DFT results

Q: What does HSE06 ΔSCF on r2SCAN geometries give for Cl replacing S adjacent to O replacing S (ClS–OS) in 2H-MoS$_{2}$ [P6$_{3}$/mmc, no. 194] (2H polytype, at the measured lattice, charge +1, atom: Mo with 1 O at 2.05 Å, 4 S at 2.39 Å and 1 Cl at 2.48 Å, 2.1 Å from the defect) (remark: such values missed their lab check, which had only other elements)?
A: The core-level Mo 3d binding-energy shift (relative to the perfect crystal) is 0.88 eV.